Calculated properties

compound  symmetry  theory  remark  top zone-centre optical mode [cm-1]
CoAgSb<sub>2</sub>  P-3m1, no. 164  SevenNet-0 (machine-learned potential)  without LO-TO splitting  152